First-principles data

Q: What does r²SCAN give for nitrogen trapped by the ruthenium vacancy in TiRu in Pm$\bar{3}$m, No. 221 (N with 1 Ru and 4 Ti neighbors) (remark: not checked against measurements)?
A: The binding energy of interstitial N to the vacancy (positive if they attract, without zero-point energy) is 1.72 eV and the binding energy of interstitial N to the vacancy (positive if they attract, with zero-point energy) is 1.72 eV.